DFT results

The (111) surface of TlCd2O2(BO3) (space group C2/m) was studied in r2SCAN meta-GGA, where its surface energy equals 0.80 J/m2.

Within r2SCAN meta-GGA, a (010) slab of Hf8O15 (space group P1) (remark: may be polar) is found to have a surface energy of 1.48 J/m2.